First-principles data

r2SCAN+rVV10 predicts that Si0.5Ge0.5(100) p(2×2) buckled-dimer surface with 0.8 O atoms nm⁻² adsorbed on the initially clean surface (1.23 nm² supercell) (remark: a rebuilt layer, which a real surface needn't reach; from a provisional projection; one random arrangement of the alloy) has an average ICOHP per intact back bond to Ge or Si prior to modification, for surface Si subsequently coordinated by 1 added O of -5.11 eV and a post-modification mean ICOHP of intact back-bonds to Ge and Si at surface Si sites with 1 added O of -5.47 eV.